First-principles data

According to RPBE on rescaled PBEsol geometries, the step edge parallel to [1-210] (vicinal tilt toward (10-10)) between (10-11) terraces of Co in P6<sub>3</sub>/mmc, hexagonal (monolayer-high step on the unreconstructed (40-43) vicinal surface, 17.0 Å wide terraces with closely spaced top two planes, PBEsol minimum-energy edge termination with 8-fold coordinated Co as its least coordinated atom) (remark: such dipoles came out smaller than the few measured ones) has a step-induced dipole moment μ per edge repeat (μ > 0 lowers the work function) of 0.021 D.
According to r2SCAN + Kubo-Greenwood on PBEsol geometries, randomly distributed substitutional Ru on Al sites in Al<sub>3</sub>Ru<sub>2</sub> in I4/mmm, tetragonal (defects on 12.0 out of 100 sites in the crystal or 20% of aluminum positions, ferromagnetic start, no atomic motion, orientational average, majority and minority spins conducting in parallel) (remark: spin mixing could raise it; some moments ended antiparallel, which may not be the lowest order; a cell changed shape, which a film might not allow; this functional tends to overestimate metals' moments) has an electrical resistivity in the T → 0 limit of 282 μΩ·cm and a residual resistivity per unit defect concentration of 24 μΩ cm per % of sites.
According to HSE, an arsenic-on-silicon substitution paired with a titanium-on-silicon substitution in 4H-SiC (4H polytype, charge 0, spin 1/2, on the hexagonal site of Si and the quasi-cubic site of Si, about Cs symmetry, nucleus: Si with 4 C at 1.84 to 1.91 Å, 3.0 Å from the atom with the most spin) (remark: the isotropic part lacks core polarization) has an A<sub>iso</sub>(²⁹Si) of -47.3 MHz and an anisotropic part b of the silicon-29 hyperfine interaction (where A∥ = a + 2b) of -1.51 MHz.
At the rev-vdW-DF2//r2SCAN+rVV10 level, the ligand transfer F* + AlCl(CH3)2 → CH3* + AlFCl(CH3), which hands CH3 to a top Hf atom (originally bonded to 5 F and 1 O) on amorphous HfO2 with 6.7 F per nm² (1.19 nm² cell) (remark: not checked against measurements; one patch of a glass that a learned potential made; the surface is metastable, as it has a lower form) shows a lowest bound-state energy found, referenced to the separated reactants of -1.74 eV and a reaction energy from the strongest-bound state located to the separated products of 2.08 eV.
At the HSE level, near-interface C_O plus H in an a-HfO<sub>2</sub>/a-InGaZnO<sub>4</sub> stack (depth in a-InGaZnO<sub>4</sub> = 3.1 Å, relative to interface 1) (remark: one site in one model; includes a wider rearrangement of the stack; an unsure charge correction; the passivant doesn't stay bonded at the defect; its depth differs with its charge; not checked against measurements) shows a hydrogen binding energy (positive when bound, relative to the free atom) for a charge-conserving reaction at q = +6 of -0.31 eV, an energy gain on capture of a free H atom (positive if bound), Fermi level at the a-InGaZnO<sub>4</sub> valence band maximum of 5.88 eV, a binding energy of H relative to a free H atom (positive if bound), Fermi level at midgap of amorphous InGaZnO<sub>4</sub> of 4.57 eV and a binding energy of H relative to a free H atom (positive if bound), Fermi level at the CBM of amorphous InGaZnO<sub>4</sub> of 3.26 eV.
According to r²SCAN, the recoil ejection of Al from the surface of initially bare Al(111), then modified (added O: 7.3 per nm²) (kick along the outward normal to the Al atom, which has 8 Al-Al and 2 Al-O bonds to the surface and lies 0.70 Å below the highest atom, 0.83 nm² cell at 0 K) has a mean Al-Al bond length between it and the surface before the kick of 2.86 Å, a mean aluminum-oxygen bond length to the surface before the kick of 1.82 Å, a Bader partial charge on the recoil aluminum atom before it is kicked of 1.40 e, an average Bader charge on the bonded Al neighbours prior to recoil of 0.51 e and an average Bader charge on the bonded O neighbours prior to recoil of -1.73 e.
According to HSE06 on r2SCAN geometries, a Ga atom (neighbours O at 1.80, 1.80, 1.86 and 1.88 Å; nearest metal In at 2.91 Å; 2.94 Å from the defect) at an O vacancy (charge +2; the missing O was bonded to 1 In and 2 Ga; nearest metals Ga at 2.6 Å, In at 2.7 Å, In at 2.9 Å, Ga at 2.9 Å and Ga at 3.5 Å) in a-InGaO (In:Ga = 2:1) (remark: such values missed their lab check; a learned potential made the glass; includes a lasting rearrangement of the glass) has a ⁷¹Ga QCC (C_Q) of 17.0 MHz and a η (EFG) of 0.42.
At the DD-PBE0 on HSE06 geometries level, a nitrogen-on-oxygen substitution paired with a zinc-on-indium substitution in bixbyite In<sub>2</sub>O<sub>3</sub> (charge +3, spin 1/2, on the In site with 6 O at a mean 2.19 Å, about C1 symmetry, nucleus: In with 6 O at 2.11 to 2.29 Å, 3.1 Å from the atom with the most spin) (remark: the isotropic part lacks core polarization) shows an isotropic hyperfine coupling constant a<sub>iso</sub> for ¹¹⁵In of 83.2 MHz and an anisotropic ¹¹⁵In hyperfine interaction constant b (A∥ = a + 2b) of 6.04 MHz.
According to GGA-PBEsol, the band of the rock of CH3 bonded to N (the 4th highest in wavenumber of 4 such; 3 modes per cell) at the reacting site after the step Hf-O-H* + SiH(NMe2)3 → Hf-O-SiH(NMe2)2* + HNMe2 (earlier: HfCl4 binds at O-H and loses Cl as HCl, then H2O replaces the grafted group's Cl with OH, releasing HCl (three times)) on OH-terminated α-cristobalite SiO<sub>2</sub>(101) with 4.9 single Si-OH groups per nm² (in-plane cell area of 1.6 nm²) (remark: such values missed their lab check in r2SCAN+rVV10; the product may have lower forms) has an intensity-weighted mean harmonic frequency of 1053 cm⁻¹.
According to LAK on r2SCAN geometries, Si-doped BP (F-43m, 3.12% of B sites substituted, 1.3×10²¹ cm⁻³) (periodic charge-neutral doping, pristine r2SCAN lattice constants, SOC not included) (remark: the same calculation in HSE06 missed its lab check) has a calculated band gap change of the undoped host at the same electron concentration in a jellium background of -0.011 eV, a conductivity effective mass of the undoped host with an equal electron concentration in jellium of 0.416 m_0 and an unscreened ħω_p (undoped host, same electron count, jellium background) of 2.11 eV.
At the harmonic transition-state theory on RPBE//rev-vdW-DF2 level, the reaction Si2H6* → SiH3SiH2* + H* on Si-terminated Mo5Si3(110) (remark: it probably has a faster way to split; no saddle, as the path falls straight to the products; a reactant or product has no intact minimum) shows a base-10 logarithm of the per-site reverse rate constant in s⁻¹ at 300 °C and unit coverages of 8.2.
According to r2SCAN+rVV10, the reaction Si-H* + SiH(NMe2)3 → Si-NMe2* + SiH2(NMe2)2 (ligand's swap with surface hydrogen) on 2×1-reconstructed Si(100) surface with each dimer atom capped by a single hydrogen atom (in-plane supercell area of 1.18 nm²) has a final-state Si–N bond length (new bond) of 1.73 Å.
According to LAK on r2SCAN geometries, an O atom (bonded to 2 In and 2 Zn; 2.60 Å from the defect) at an O vacancy holding two H (charge 0; as two H on metals; the missing O was bonded to 2 In and 2 Zn; nearest metals In at 2.0 Å, Zn at 2.1 Å, Zn at 2.2 Å, In at 2.9 Å and Ga at 3.1 Å) in amorphous indium gallium zinc oxide with an atomic ratio of In:Ga:Zn = 1:1:4 (remark: such values missed their lab check; a learned potential made the glass; the sign means little, as η is near 1) has a nuclear quadrupole coupling constant C_Q of ¹⁷O of 2.47 MHz.
According to r²SCAN, an In atom (bonded to 5 O; 3.98 Å from the defect) at an O vacancy with one H 2.7 Å away (charge -1; as H on metal; the missing O was bonded to 2 In and 1 Ga; the metals nearest to the vacant site are In at 1.5 Å, Ga at 1.7 Å, In at 2.9 Å, Zn at 3.2 Å and In at 3.3 Å) in amorphous indium gallium zinc oxide with an atomic ratio of In:Ga:Zn = 3:1:1 (remark: not checked against measurements; a learned potential made the glass; metals trap two of the electrons, and in HSE06 such forms are almost never as stable as charge +1; includes a lasting rearrangement of the glass; without the cell's charged background, about 0.2 eV higher per unit of positive charge; with the core hole its sign may differ) has an initial-state indium 1s core-electron binding energy minus its mean value in the film without defects of 0.13 eV and an initial-state In 1s core-level binding energy shift relative to the same atom in the defect-free structure of -0.25 eV.
According to rev-vdW-DF2, an antiparallel bilayer of GaSe-type GaTe in AbbA BaaB stacking (sites lettered from the bottom, anions in capitals) (remark: not checked against measurements) has a VB edge position relative to E<sub>vac</sub> on the upper side of -5.118 eV and an energy of the conduction band bottom with the top-side vacuum level set to zero of -4.310 eV.
At the HSE level, an iridium-on-titanium substitution in tetragonal TiSrO<sub>3</sub> (charge 0, spin 1/2, about C1 symmetry, nucleus: O with 2 Ti at 1.89 to 2.03 Å and 2 Sr at 2.67 to 2.69 Å, 4.26 Å from the atom with the most spin) (remark: some of the distortion may be the host's own) shows a smallest-magnitude principal value of the ¹⁷O hyperfine tensor of 0.10 MHz, an intermediate-magnitude principal value of the ¹⁷O hyperfine tensor of 0.11 MHz, a largest-magnitude principal value of the ¹⁷O hyperfine tensor of -3.62 MHz and a core-polarisation term of the isotropic ¹⁷O HFCC of 0.94 MHz.
According to r²SCAN, sulfur on the phosphorus sublattice at the P-core Lomer dislocation in InP in F-43m, cubic (Burgers vector 1/2⟨110⟩, line along ⟨110⟩, glide plane (001), core structure: 5/7 ring, one defect per 16.7 Å of line) (remark: this method missed its lab check in Si; includes the potential of a charged line, which depends on the cell; the crystal between the cell's cores is strongly sheared) has a segregation energy to the dislocation for charge state +1, sign chosen so that positive means attraction of 0.20 eV.
According to optB88-vdW//rev-vdW-DF2, the reaction HfNCl* + H* → HfN* + HCl* on Hf/N-terminated HfN(100) (remark: the same calculation in rev-vdW-DF2 missed its lab check; freeing the products takes more than this barrier; the path's real top is probably higher; only an estimate, as no saddle converged; a reactant or product has no intact minimum) has an activation energy relative to the separately adsorbed reactants of 3.03 eV.
According to r²SCAN, interfacial diffusion of O at the Cu(111)/Ru(0001) coincidence interface (13:12 surface unit cells, twist angle 16.1°, in-plane strain in Ru of -2.7% and -2.7%) (remark: this method missed its lab check; an idealized interface; metastable, as the host can rebuild around the defect) has an activation enthalpy of diffusion in the [-101] direction, including any defect formation enthalpy of 1.05 eV, an activation enthalpy of diffusion in the [1-21] direction, including any defect formation enthalpy of 1.05 eV, a minimum activation energy over directions, referenced to bulk diffusion of 0.45 eV and a segregation-corrected activation energy difference, Q<sub>gb</sub> + E<sub>seg</sub> − Q<sub>bulk</sub> (easiest direction) of -0.36 eV.
At the RPBE//rev-vdW-DF2 level, the dmap (1-dimethylamino-2-propoxide) elimination step Al(dmap)(CH<sub>3</sub>)<sub>2</sub>* → Al(CH<sub>3</sub>)<sub>2</sub>* + dmap* on Al-terminated NiAl(100) (dmap: 1-dimethylamino-2-propoxide) (remark: this method puts whole depositions too far uphill) shows a reaction energy E<sub>rxn</sub>, non-interacting separate adsorbates of -0.37 eV.
According to r2SCAN on r2SCAN+rVV10 geometries, a surface O atom (bonded to 3 Al, and to Mg of the adsorbate; 2.6 Å below the adsorbate-free surface's top heavy atom; one of 2 alike) beside adsorbed MgCp2 (with a ligand detached from its metal) on Al<sub>2</sub>O<sub>3</sub> (amorphous, 7.2 surface OH per nm²) (adsorbate coverage of 0.90 per nm²) (remark: one small patch, and a learned potential made the glass; the surface is metastable, as it has a lower form; partly dissociated, with a bond stretched by over 18%; a bond of the surface opens) has a Bader charge on O in the ground state of -1.67 e, a final-state partial charge on O from Bader analysis, including the charge of the core hole of -0.96 e and a peak-to-peak variation of the initial-state oxygen 1s shift among like atoms of 0.10 eV.
At the GGA-PBEsol level, a substitutional gallium impurity in alpha-Ta (remark: this method missed its lab check) shows an elastic dipole P, with P<sub>ij</sub> = P δ<sub>ij</sub> (positive for expansion of the host) of -3.2 eV.
According to PBEsol on rescaled r2SCAN geometries, an additional F atom in a-Ti<sub>42</sub>C<sub>17</sub>N<sub>41</sub> (mean of the supercells, without zero-point correction) (remark: not checked against measurements; a site's energy may be too low, if the glass itself settled; a cell of the glass isn't fully settled; the settled glass's own saddles weren't calculated, which makes the barrier unsure; a most stable site has a host atom moved to another place, and a lower one may have been missed; the glass itself settled at a site, which makes this unsure; for H in metallic glasses such barriers are mostly above the measured ones; a learned potential made the glass) has an E<sub>a</sub>,diff of 2.74 eV.
According to optB86b-vdW on r2SCAN geometries, vacancy-mediated migration of tin in TaTiN<sub>2</sub> in I4<sub>1</sub>/amd, tetragonal (alloy with ordered site occupancy, diffusing atom at a N lattice site, forming a pair with a missing N atom) (remark: the same calculation in r2SCAN missed its lab check) has a Q at fixed vacancy concentration of 1.52 eV.